wurtzite AlN (space group P6₃mc), Ti–Ga defect pair (Ti_Al–Ga_Al), charge 0, spin 1/2, about C1 symmetry, nucleus: Al with 4 N at 1.88 to 1.90 Å, 3.03 Å from the atom with the most spin by DD-PBE0 on HSE06 geometries (remark: the isotropic part lacks core polarization) → ²⁷Al isotropic hyperfine coupling constant 20.5 MHz, b(²⁷Al) = (A∥ − A_iso)/2 0.87 MHz
sapphire (Al₂O₃), vanadium substituting for Al, charge -1, spin 3/2, about C3 symmetry, nucleus: Al with 6 O at 1.88 to 1.96 Å, 2.63 Å from the atom with the most spin by PBEsol on HSE06 geometries (remark: the isotropic part lacks core polarization) → ²⁷Al isotropic hyperfine coupling constant -1.13 MHz, b(²⁷Al) = (A∥ − A_iso)/2 1.03 MHz